Q: What does DFT-r2SCAN give for the (1 1 0) facet of intermetallic RhPt4 (I4/m) (t_film = 13.1 Å)?
A: The average nearest-neighbor distance is 2.690 Å, the slab thickness between the outermost nuclei is 11.88 Å and the minimum interatomic distance is 2.628 Å.

Q: What does vdW-DF-cx give for a hafnium-for-lanthanum substitution (HfLa) in double perovskite lanthanum zinc titanate (substituted fraction x = 1/8)?
A: The total spin moment per cell is 1 μ_B and the maximum spin magnetic moment on a single atom is 0.618 μ_B.

Task: estimate the r²SCAN+rVV10 result for the (10-11) facet of intermetallic Ni6ZnGa8 (R-3) (t_film = 11.1 Å) (remark: doubtful: it includes the strain energy of another functional's geometry).
Answer: E_surf 2.0 J m-2

Task: estimate the r²SCAN+D3(BJ) result for ordered ZrIBr0.75Cl0.25 (P1).
Answer: volume 29 Å^3/atom

Q: What does DFT-r2SCAN give for intermetallic CaMgCu (P21/c)?
A: The a-axis lattice constant is 6.530 Å, the unit cell dimension b is 5.712 Å, the c-axis length is 7.924 Å, the crystallographic density Dx is 3.078 g/cm^3, the average nearest-neighbor distance is 2.735 Å and the lattice angle β of the conventional cell is 110.9 deg.

Q: What does AM05 give for neutral lithium in an interstitial position (Li_i) in CsF6RbTe (P3) (27 atoms per supercell, pure elements as reference) (remark: doubtful: it includes the strain energy of another functional's geometry)?
A: The E_f is -1.0 eV.

Task: estimate the DFT-PBEsol result for Sc5SnTe5 (scandium tin telluride) (C2/m) (remark: without LO-TO splitting).
Answer: highest optical phonon frequency at Γ 227 1/cm

Task: estimate the HSE12 result for intermetallic La2Zn2CdGa2 (C2/m).
Answer: volume 23 Å^3/atom

Q: What does DFT-HSE06 give for the (100) surface of Ba2AuSe (Cmcm) (11.3 Å film)?
A: The E_vac − EF is 2.4 eV.

Q: What does DFT-HSE06 give for a neutral calcium-on-palladium antisite (CaPd) in Ca6Pd2Ge (calcium palladium germanide) (P31m) (27-site supercell)?
A: The N(E) within ~0.4 eV of EF is 0.472 states/eV per atom.

Task: estimate the DFT-r2SCAN result for a neutral chromium-on-nickel antisite (CrNi) in BaCrNiAs2 (barium chromium nickel arsenide) (I-4m2) (25-site supercell) (remark: doubtful).
Answer: mean outward relaxation of the nearest neighbours around the defect 0.066 Å and displacement d_max of the most displaced host atom 0.068 Å

Task: estimate the DFT-PBEsol result for chromium dinitride (P-6m2).
Answer: volume 8 Å^3/atom

Task: estimate the DFT-r2SCAN result for a (10-10) film of BaGa5 (about 8 Å thick).
Answer: E_vac − EF 4.0 eV

Q: What does DFT (LDA) give for a neutral iodine-on-bromine antisite (IBr) in BrI5Rb2Ti (I4mm) (36 atoms per supercell, pure elements as reference) (remark: doubtful: it includes the strain energy of another functional's geometry)?
A: The E_f is 0.4 eV.

Task: estimate the DFT-r2SCAN result for the (10-10) facet of CoAlF6 (cobalt aluminum fluoride) (R-3) (t_film = 7.2 Å).
Answer: total magnetic moment per atom 0.5 μB/atom

Q: What does DFT-r2SCAN give for a titanium-for-vanadium substitution (Ti_V) in Ta2Nb3VC3 (tantalum niobium vanadium carbide) (P3m1) (substituted fraction x = 1/4)?
A: The N(E) within ~0.4 eV of EF is 0.384 states/eV per atom.

Q: What does DFT-PBEsol give for intermetallic WPtAu (P4/nmm)?
A: The N(E) within ~0.4 eV of EF is 0.428 states/eV per atom.

Q: What does DFT-r2SCAN give for ordered CuAlTe0.25Se0.75S (P1)?
A: The volume is 21 Å^3/atom.

Task: estimate the DFT-PBEsol result for a rhodium-for-vanadium substitution (Rh_V) (12-fold site) in V5Se4 (vanadium selenide) (I4/m) (substituted fraction x = 1/15) (remark: doubtful: it relaxed to a cell whose proportions differ from the given one's by over 8%).
Answer: N(E) within ~0.4 eV of EF 0.783 states/eV per atom

Q: What does SevenNet-l3i5 (machine-learned potential) give for the (0 0 1) facet of InLiO6Si2 clinopyroxene (t_film = 7.6 Å)?
A: The E_surf is 1.3 J m-2.

Task: estimate the rev-vdW-DF2 result for a sheet of MoSeTe (P63mc) (2 layers) (remark: doubtful).
Answer: electron affinity χ 3.7 eV

Q: What does DFT-HSE06 give for intermetallic CaRu4Sn6 (I-42m)?
A: The N(E) within ~0.4 eV of EF is 0.379 states/eV per atom.

Q: What does DFT-HSE06 give for a phosphorus-for-tellurium substitution (PTe) (site 2 of 2) in S2SeSn6Te3 (C2/m) (substituted fraction x = 1/9)?
A: The calculated electronic gap between occupied and empty levels is 0.000 eV.

Task: estimate the revPBE0 result for a chlorine-for-iodine substitution (ClI) (3-fold site) in CI12Zr6 (R-3) (substituted fraction x = 1/24) (remark: doubtful).
Answer: calculated maximum gap around the Fermi energy 1.407 eV and calculated electronic gap between occupied and empty levels 1.407 eV

Q: What does DFT-HSE06 give for the (010) surface of HfZr3Nb (P-1) (14.0 Å film)?
A: The N(E) within ~0.2 eV of EF is 0.943 states/eV per atom.

Q: What does DFT-PBEsol give for Na2PdH4 (sodium palladium hydride) (I4/mmm)?
A: The formation energy is -0.3 eV per atom.

Task: estimate the PET-OMat-S (machine-learned potential) result for intermetallic Ni3Fe2Cu3 (Cmmm).
Answer: Voigt–Reuss–Hill shear modulus 64.24 GPa, aggregate Young's modulus Y (VRH) 170.0 GPa, maximum phonon frequency at Γ (simulation cell) 270.4 1/cm, νH 0.323, polycrystalline longitudinal elastic wave velocity vl 5.324 km/s and polycrystalline transverse sound velocity 2.722 km/s

Task: estimate the DFT-HSE06 result for an arsenic-for-silicon substitution (AsSi) in C2SiTi2W (P63/mmc) (substituted fraction x = 1/8).
Answer: ΔE_sub -0.3 eV

Task: estimate the PBEsol+DMFT result for Sn substituting for Ru in Ti4RuAlN2 (P-6m2) (1 in 4).
Answer: maximum PM-phase persistent d-shell moment 0.099 μ_B and largest instantaneous d-shell magnetic moment 1.557 μ_B

Task: estimate the DFT-r2SCAN result for a neutral magnesium-on-indium antisite (MgIn) in intermetallic Mg5Pd4In4 (P-1) (26 atoms per supercell, pure elements as reference) (remark: doubtful).
Answer: E_f -0.2 eV

Task: estimate the DFT-PBEsol result for ordered ZnSnP0.5As1.5 (P1).
Answer: a-axis lattice constant 5.786 Å, unit cell dimension b 5.800 Å, c-axis length 7.101 Å, crystallographic density Dx 5.319 g/cm^3, average nearest-neighbor distance 2.438 Å and mean bond length at the P site for 4-fold coordination 2.448 Å

Task: estimate the DFT-HSE06 result for In3TiSn2O6 (indium titanium tin oxide) (C2/m).
Answer: N(E) within ~0.4 eV of EF 0.099 states/eV per atom, maximum phonon frequency at Γ (simulation cell) 585.7 1/cm, maximum spin magnetic moment on a single atom 0.745 μ_B and excess enthalpy over a mechanical mixture of R-3m InSnO2 and R-3m InTiO2 -71.32 meV/atom